Computed values

Ru thermal ALD on Ru(0001) with Ru(PF3)5 as the precursor and O3 as the co-reactant (doses: 10 Pa for 2 s then 100 Pa for 10 s, with 5 s purges) was studied in a mean-field microkinetic model on r2SCAN+rVV10//rev-vdW-DF2 (worse than guessing on published processes) (remark: this model missed its lab check; self-limited growth, with solid RuO2 favoured), where its net per-cycle Ru growth at 300 °C equals 0.33 atoms/nm².